Calculated properties

compound & symmetry & theory & bulk modulus [GPa] \\
\hline
Lu₂ZnO₄ & C2/m, No. 12 & r2SCAN & 132 \\
Sr15Ca & P4/mmm & r2SCAN & 12.3 \\